Computed values

At the DFT (r2SCAN) level, Cs2AgScCl6 (space group Fm-3m) shows a net magnetic moment μ of 0.00 μB per atom.
At the r²SCAN+rVV10 level, KPbCl3 (space group Pm-3m) shows a net magnetic moment μ of 0.00 μB per atom.
At the DFT (r2SCAN) level, BaBOF3 (space group Ama2) shows a net magnetic moment μ of 0.00 μB per atom.
According to r²SCAN+rVV10, Tl2Be3S4 (space group Ibam) has a net magnetic moment μ of 0.00 μB per atom.